formula  space group  case  method  remark  result
Os_W in free-standing monolayer 2H-WS2  -  -  dielectric-dependent range-separated hybrid r2SCAN  such values missed their lab check  transition level above valence band (+2/+1) 0.39 eV; transition level below conduction band (+2/+1) 2.54 eV; transition level relative to the vacuum level (+2/+1) -6.04 eV; transition level above valence band (+1/0) 1.26 eV; transition level below conduction band (+1/0) 1.67 eV; transition level relative to the vacuum level (+1/0) -5.17 eV
wurtzite BeO  P6_3mc, no. 186  Mo interstitial  r2SCAN with HSE06 band edges  a lower state may be missing; less sure for a partly filled d or f shell; an unsure finite-size correction; the host's gap may be too narrow; the guest may have taken a host atom's site  transition level above valence band (+4/+3) 1.66 eV; transition level below conduction band (+4/+3) 7.90 eV
hafnium zirconium oxide (HfZrO4)  Pc, no. 7  Cu incorporated on the Hf sublattice, total magnetization (μB): 2 for q = -1, 1 for q = -2  r2SCAN meta-GGA  this method missed its lab check  transition level above valence band (-1/-2) 1.25 eV; transition level below conduction band (-1/-2) 3.22 eV
Bi1 Sb1 Te3  P2/m, no. 10  Zr incorporated on the Bi sublattice, ordered alloy  HSE06 + a hydrogenic model with r2SCAN's band mass  an unsure finite-size correction; spin-orbit coupling matters here, and is left out; less sure for a partly filled d or f shell; this method missed its lab check  transition level above valence band (+1/0) 0.62 eV; transition level below conduction band (+1/0) 0.00 eV
wurtzite AlN  P6_3mc, no. 186  C interstitial, overall spin moment 0 μB when the defect charge is +2, 1 μB when it is +1, metastable arrangement when it is +2  r2SCAN meta-GGA  this method missed its lab check  transition level above valence band (+2/+1) 1.48 eV; transition level below conduction band (+2/+1) 3.43 eV
monoclinic HfO2  P2_1/c, no. 14  Te incorporated on the O sublattice, O site in a shell of 4 Hf, mean radius 2.20 Å, charge states +5 and +4 with net moments of 1 μB and 0 μB respectively, the +5 state being metastable  r2SCAN meta-GGA  it has rearranged away from the named sites; one charge is never the lowest (negative U); an unsure charge correction; this method missed its lab check  transition level above valence band (+5/+4) 0.11 eV; transition level below conduction band (+5/+4) 4.48 eV
beta-SiC  -  Cu incorporated on the Si sublattice  DD-RSH-CAM  less sure for a partly filled d or f shell; this method missed its lab check  transition level above valence band (+1/0) 0.29 eV; transition level below conduction band (+1/0) 2.16 eV; transition level above valence band (0/-1) 1.31 eV; transition level below conduction band (0/-1) 1.14 eV; transition level above valence band (-1/-2) 1.79 eV; transition level below conduction band (-1/-2) 0.65 eV
β-Si3N4  -  Fe interstitial, total magnetization (μB): 3 for q = +1, 2 for q = 0  HSE06 hybrid DFT  -  transition level above valence band (+1/0) 4.70 eV; transition level below conduction band (+1/0) 1.07 eV